DFT results

With PET-OMat-S (machine-learned potential), we obtain for Ni₃Sn₂Sb₂ [Cm, no. 8] (-2.4% biaxial strain in the (001) plane) a volume of 18.0 Å³/atom.